Simulation summary

Calculations on SrGe2P2 in P42mc with r²SCAN yield an energy above the convex hull of 21 meV/atom, a crystal binding energy relative to isolated atoms of 3.84 eV/atom and a ρ_calc of 4.15 g/cm³.

Calculations on GdCrBr6 in C2, No. 5 with r2SCAN+U+rVV10 yield an energy above the convex hull of 38 meV/atom and a ρ_calc of 4.65 g/cm³.